Computed values

With PET-MAD-S 1.6 (machine-learned potential), we obtain for GaAlAsSb (R3m) a bulk modulus of 59 GPa.

Calculations on a (11-20)-oriented Be1 Cd2 Mg2 Te5 surface (R3m, rhombohedral) (4.5 Å film) with DFT (PBE) yield an electron affinity of 3.29 eV.

Calculations on NiAg2Cu3 (C2/m) with PET-OMat-S (machine-learned potential) yield a lowest optical phonon at the zone centre (negative if imaginary) of 88.27 cm⁻¹.

With optB88-vdW, we obtain for Ag substituting for Zn in ZnSiSb2 (R3m) (1 in 7) a density of states within about 0.4 eV of the Fermi level of 0.257 states/eV per atom.

With r²SCAN+D3(BJ), we obtain for a 2D form of ordered GaTe0.25Se0.75 (Cm, monoclinic) (2 layers) a mean distance to the nearest neighbour of 2.467 Å, a height between the outermost atoms of 13.10 Å and a mean spacing of the layers of 7.994 Å.

Calculations on ordered MoS1.5Se0.5 (C2/m, monoclinic) with PBE+D3(BJ) yield a lattice constant a of 25.13 Å, a lattice constant b of 3.179 Å, a lattice constant c of 5.502 Å, a density of 5.674 g/cm³, a mean distance to the nearest neighbour of 2.419 Å and a β of the conventional cell of 102.2 °.

With DFT (PBE), we obtain for a (1 0 0)-oriented As4 Mo1 Nb1 surface (C2/m, monoclinic) (8.4 Å film) a mean distance to the nearest neighbour of 2.706 Å, a distance between the film's outermost nuclei of 7.076 Å and a shortest distance between two atoms of 2.690 Å.

With DFT (PBEsol), we obtain for Sn substituting for Al (site 1 of 4) in Ti3Al5 (Pmmm) (1 in 20) a lattice constant a of 3.901 Å, a lattice constant b of 4.006 Å, a lattice constant c of 8.090 Å, a mean distance from the doped site to its 12 nearest neighbours of 2.874 Å and a change in volume per atom of 1.037 %.